Calculated properties

Within r2SCAN+rVV10, KScSiSe4 (space group P2_1/m, no. 11) is found to have a valence-band separation Ev1 − Ev2 of 0.33 eV.